SiO2 (amorphous, densified), reaction Si-O + NH3 → Si-NH2 + H-O of one molecule with one Si-O bond, mean over 3 typical bonds
functional: PBE0-D3(BJ) on r2SCAN+rVV10 geometries
remark: the same calculation in r2SCAN+rVV10 missed its lab check on reaction energies; the glass is a bond-switching model; at some sites the attacked bond doesn't fully break
reaction energy (from the free gas and the empty glass, negative if favourable): 1.37 eV

surface-hydroxylated m-HfO2(-111) (2.3 OH_t and 2.3 OH_br per nm²), surface Hf atom (bonded to 6 O, and to O of the adsorbate; 1.9 Å below the adsorbate-free surface's top heavy atom) beside the adsorbed product of the step O-Ta(NMe2)4* + H2O → O-Ta(NMe2)3(OH)* + HNMe2 (earlier: Ta(NMe2)5 binds at O-H and loses NMe2 as HNMe2), coverage 0.76 per nm²
functional: r2SCAN ΔSCF on r2SCAN+rVV10 geometries
remark: its lab check passed, but had no case like this; the product may have lower forms; less sure for a transition metal in a compound
core-level Hf 4f7/2 binding-energy shift (relative to the substrate's own line): -0.01 eV
initial-state part of the Hf 4f7/2 shift (relative to the substrate's own line): -0.05 eV
final-state (screening) part of the Hf 4f7/2 shift (relative to the substrate's own line): 0.04 eV